DFT results

Q: What does r2SCAN+rVV10 give for the band of the Ru-C stretch of CH bonded to two C and Ru (2 modes per cell) at the reacting site before the step O-Ru(EtCp)* + N2H4 → O-Ru(NHNH2)* + EtCpH (earlier: Ru(EtCp)(dmpd) binds at O-H and loses dmpd as Hdmpd; dmpd = 2,4-dimethylpentadienyl) on α-cristobalite SiO₂(101) with a single-silanol density of 4.9 nm⁻² (1.6 nm² cell) (remark: not checked against measurements; less sure, as it couples to atoms that were held)?
A: The IIR per cell (E ⊥ surface) is 8.2 km/mol.